First-principles data

Mo2CuAl5 (No. 123); r2SCAN, from the Fermi surface; average Drude plasma frequency: 1.96 eV
Mn4Co3 (R-3); r2SCAN, from the Fermi surface; average Drude plasma frequency: 2.79 eV
ThCr2Si2-type LaCo2Si2 (No. 139); r2SCAN, from the Fermi surface; average Drude plasma frequency: 3.59 eV
ThFe3Al2 (No. 191); r2SCAN, from the Fermi surface; average Drude plasma frequency: 3.03 eV
Fe3Co7 (No. 123); r2SCAN, from the Fermi surface; average Drude plasma frequency: 6.90 eV
ZrMnRh2 (No. 123); r2SCAN, from the Fermi surface; average Drude plasma frequency: 4.24 eV
Fe4CoAl5 (No. 123); r2SCAN, from the Fermi surface; average Drude plasma frequency: 2.78 eV
Ir2Pd (P-3m1); r2SCAN, from the Fermi surface; average Drude plasma frequency: 7.84 eV